DFT results

Ga₄GeN₆Zn (Cm, no. 8), neutral vacant Ga site (VGa) (site 2 of 2), supercell of 36 atoms by r2SCAN meta-GGA => mean outward displacement of first-shell atoms from the defect site 0.160 angstrom, greatest distance moved by any host atom 0.198 angstrom
BPt₂Sr (P3₂12, no. 153), C on the B site (CB), 1 in every 9 substituted by mBEEF (remark: doubtful: it includes the strain energy of another functional's geometry) => substitution energy 1.6 eV
Al₄As₇In₄P (R3m, no. 160), neutral vacant Al site (VAl) (site 3 of 4), supercell of 48 atoms by r2SCAN meta-GGA => mean outward displacement of first-shell atoms from the defect site -0.561 angstrom, greatest distance moved by any host atom 2.126 angstrom
Ag₂Ti (P6/mmm, no. 191) by vdW-DF2 => near-Fermi-level density of states (DOS, window half-width ≈ 0.4 eV) 0.870 states/eV per atom
TiS (P-6m2), Re substituting for Ti, 1 in 18 by r2SCAN meta-GGA => substitution energy 4.0 eV
dimagnesium carbide (Fm3̄m, no. 225), (110) surface, t_film = 15.3 Å by SCAN => calculated E_gap 0.9 eV
HgSe₂Tl₂ (P2₁/c, no. 14), neutral vacant Se site (VSe), 30-atom simulation cell, with respect to the elemental phases by GAM (remark: doubtful: it includes the strain energy of another functional's geometry) => formation enthalpy 0.2 eV
InGa4Al3As8 (Pm), Fe substituting for Ga (site 4 of 4), 1 in 16 by M06-SX => calculated largest energy gap near the Fermi level 1.538 eV, calculated energy gap between occupied and unoccupied states 1.538 eV, cell spin magnetic moment 5 μ_B, largest on-site spin moment 3.818 μ_B
AsAuKRb (Ama2, no. 40) by r2SCAN meta-GGA => average electron effective mass 0.34 m₀
La2WN4 (Fddd), (010) surface, 10.6 Å film by HSE06 hybrid DFT => EA 2.6 eV
GaLaPt₂ (P6₃/mmc, no. 194) by HSE06 hybrid DFT => near-Fermi-level density of states (DOS, window half-width ≈ 0.2 eV) 0.395 states/eV per atom
MoV (Fd3̄m, no. 227), (110) surface, t_film = 4.3 Å by r2SCAN meta-GGA => ⟨dNN⟩ 2.452 angstrom, height difference between the highest and lowest nuclei in the film 2.035 angstrom, shortest interatomic distance 2.428 angstrom
Co₃Si₇ (Im3̄m, no. 229), In on the Si site (InSi) (4-fold site), 1 in every 28 substituted by vdW-DF-C09 (remark: doubtful: it includes the strain energy of another functional's geometry) => substitution energy 1.0 eV
Al₃GaHg₂Se₄ (Cm, no. 8) by DFT (PBEsol) => highest zone-center phonon frequency of the computed cell 448.0 cm^-1, alloy formation enthalpy from the C2/m parent compounds HgGa₂Se₂ and HgAl₂Se₂ -4.305 meV per atom
C₄Nb₄TiW (P1̄, no. 2), Hf on the Ti site (HfTi), 1 in every 4 substituted by DFT (PBEsol) => substitution energy 0.3 eV
orthorhombic magnesium silicon nitride (Pna2₁, no. 33), Se on the N site (SeN) (site 2 of 2), with 12.5% selenium by DFT (PBEsol) => cell spin magnetic moment 0.980 μ_B, largest on-site spin moment 0.073 μ_B
AgF₅Rh (C2/c, no. 15), neutral vacant Rh site (VRh), 28-atom simulation cell, with respect to the elemental phases by DFT (PBEsol) => formation enthalpy 4.2 eV
HNSr (Cmcm, no. 63), (001) surface, t_film = 13.6 Å by mBEEF => surface energy per unit area 0.3 J/m2
ordered Cd₀.₄Hg₀.₆Te (Imm2, no. 44), (100) surface, t_film = 6.9 Å by BEEF-vdW => valence band maximum below the vacuum level 5.3 eV
PRbZn (P6̄m2, no. 187), (112̄0) surface, t_film = 6.1 Å by HSE06 hybrid DFT => calculated E_gap 1.8 eV
Sc₂Se₄Zn (Fd3̄m, no. 227) by r2SCAN meta-GGA => ΔHf -1.6 eV atom⁻¹
Fe4Co3Pd (I41/amd), (110) surface, 8.1 Å film by DFT (PBEsol) => net magnetic moment μ 2.1 μ_B/atom
BaO₈Sn₂Sr₃ (Amm2, no. 38) by rigid-ion Morse (force field) (remark: doubtful: the cell and its end members may not have kept one structure) => alloy formation enthalpy from the I4/mmm parent compounds Ba₂SnO₄ and Sr₂SnO₄ 6.589 meV per atom
Ni₂PPd, (010)-cut slab, thickness ≈ 8 Å, indices referred to the ordered cell, Rh substituted for the outermost Pd by DFT (PBEsol) => ⟨dNN⟩ 2.240 angstrom, distance between the outermost atomic planes 6.812 angstrom, shortest interatomic distance between a substituted site and the remainder of the film 2.259 angstrom